First-principles data

Within rVV10, a Rh-on-Nb substitution (Rh_Nb) in 2H-niobium disulphide [P6_3/mmc, hexagonal] (site fraction 1/8) is found to have a substitution energy of 1.68 eV.